[HSE06] BaCdCO₃F₂ in P6₃/m, on the lattice of BaZnCO3F2: calculated band-gap energy = 5.58 eV
[PBEsol] ordered Ba₀.₅Sr₀.₅SnN₂ in I4̄, +0.5% uniaxial strain along [110] (remark: doubtful): average high-frequency dielectric constant = 6.814, static refractive index n(0) averaged over directions = 2.610
[HSE06] BeZn₂CdSe₄ in P4̄2m (remark: doubtful: it includes the strain energy of another functional's geometry): ΔH_mix relative to BeZn₃Se₄ (P4̄3m) and BeCd₃Se₄ (P4̄3m) = 14.50 meV per atom
[PBEsol] KRhTe₂ in P3̄m1: bulk elastic modulus = 46 GPa
[PBEsol] CaSb₂SnO₆ in R3, +0.75% shear strain between [1-100] and [0001] (remark: without LO-TO splitting): highest Γ-point phonon frequency = 660 cm^-1
[PBEsol] CaPdO₃ in P6₃mc (remark: doubtful): effective mass of electrons = 3.39 mₑ
[PBEsol] YZrAg2 in Amm2: atomic volume = 21.2 Å^3/atom
[HSE06] LaY₂O₄I in P4/mmm: atomic volume = 19.2 Å^3/atom
[r2SCAN] Au₂ZnSiS₄ in Pmn2₁: ρ = 6.045 g/cm3, average nearest-neighbour interatomic distance = 2.218 Å, lattice parameter a = 7.429 Å, b lattice parameter = 7.087 Å, cell parameter along the c axis = 6.424 Å, average distance from the Au site to its 4 nearest neighbors = 2.608 Å
[r2SCAN] AlBAs2 in P-4m2, -3% biaxial strain in the (100) plane, other dimensions held: E_strain = 28.02 meV per atom, mean in-plane stress (negative in compression) = -8.789 GPa
[LDA] α-CF₄ (remark: without LO-TO splitting): highest Γ-point phonon frequency = 1288 cm^-1
[PBEsol] Ag₄AuSn in C2, -2.4% uniaxial strain along [001]: lowest optical phonon frequency at Γ (imaginary shown as negative) = 64.97 cm^-1
[HISS+SOC] HfRh₂Cu in Fm3̄m: calculated band-gap energy = 0.00 eV
[PBEsol] CsLiHgTe2 in Cmme (remark: doubtful): directional harmonic mean hole mass ⟨1/mh*⟩⁻¹ = 1.094 mₑ
[r2SCAN] Sc2Bi3Sb3S12 in R3: ρ = 4.603 g/cm3, average nearest-neighbour interatomic distance = 2.531 Å, lattice parameter a = 12.04 Å, cell parameter along the c axis = 12.64 Å, Bi–neighbour distance averaged over the 6 closest atoms = 2.870 Å, Sb–neighbour distance averaged over the 6 closest atoms = 2.857 Å
[LDA] Mg₂Cd₃HgSe₆ in P3m1: directional harmonic mean hole mass ⟨1/mh*⟩⁻¹ = 0.138 mₑ